DFT results

crystal & system & method & remark & N$_{s}$↑ − N$_{s}$↓ in the atom's PAW sphere [electrons] & p contribution to the atom's net spin in its projector augmented-wave (PAW) sphere [electrons] & d contribution to the atomic spin moment inside the PAW sphere [electrons] \\
\hline
amorphous InGaZnO4 of low density (5.53 g/cm³) & Zn atom (neighbours O at 1.89, 1.99, 2.03 and 2.12 Å; nearest metal Ga at 2.61 Å; 2.71 Å from the defect) at interstitial H (charge 0; as H on metal; nearest metals Zn at 1.7 Å, In at 2.4 Å, Zn at 2.7 Å, Zn at 3.0 Å and Zn at 3.8 Å) & r2SCAN & a learned potential made the glass; the structure isn't a minimum in HSE06; this form is never the stable one in HSE06 & -0.002 & -0.003 & 0.003 \\